vdW-DF gives MoRu11 in R32 (-1% uniaxial strain along [1-100]) a calculated band gap of 0.0 eV.
r2SCAN predicts that ordered Ga0.4Al0.6Sb in R3m has a volume of 29 Å³ per atom.
WC predicts that InAlAsSb in Pmm2 (under an applied pressure of 2 GPa) has a density of states within about 0.2 eV of the Fermi level of 0.387 states/eV per atom.
PBE predicts that Si2GeSn in P-4m2 (-2.4% biaxial strain in the (001) plane) (remark: without LO-TO splitting) has a highest zone-center phonon frequency of 380 cm⁻¹.
LDA predicts that OsCoSb4 in P2/m (under biaxial strain of +1% in the (001) plane) has a lattice constant a of 5.799 Å, a lattice constant b of 3.275 Å, a lattice constant c of 6.462 Å, a density of 9.963 g/cm³, a mean distance to the nearest neighbour of 2.531 Å and a shortest distance from Sb to its first shell of neighbours of 2.496 Å.
LDA gives Zn4ZrP2Sb2 in P4/mmm (on the lattice of Zn4ZrP2As2) a density of states within about 0.2 eV of the Fermi level of 0.226 states/eV per atom.
PET-MAD-S 1.6 (machine-learned potential) predicts that ZrTi5 in P-6m2 (+2% [11-20] uniaxial strain) has a volume of 19 Å³ per atom.
GFN1-xTB (tight binding) predicts that 4H-germanium carbide (P63mc configuration 2 prior to optimization) has a bulk modulus of 160 GPa.
PBEsol predicts that MgIn2GeO6 in R3 has a mean electron effective mass of 0.23 electron masses.
PBE predicts that ZrRuN2 in R-3m (under biaxial strain of +2% in the (0001) plane) has a volume of 11 Å³ per atom.
r2SCAN gives Cs2HgBiCl6 in P4/mmm a density of states within about 0.2 eV of the Fermi level of 0.196 states/eV per atom.
PBE0 gives TiGeC2 in P63mc a calculated band gap of 2.7 eV.
PBEsol predicts that Ti2ZrWSi4 in Pm (remark: doubtful: it includes the strain energy of another functional's geometry) has a formation energy of -0.7 eV per atom.
PBEsol gives Co2Pt2GeSi3 in Pm a formation energy of -0.7 eV per atom.
PBE predicts that TaNb2WC2 in P3m1 (under biaxial strain of -2% in the (0001) plane) has a density of states within about 0.4 eV of the Fermi level of 0.388 states/eV per atom, an energy relative to the unstrained cell of 18.37 meV/atom and a mean in-plane stress, positive in tension of -10.96 GPa.
PBE+D3(BJ) gives WHfS4 in P-3m1 a formation energy of -1.1 eV per atom.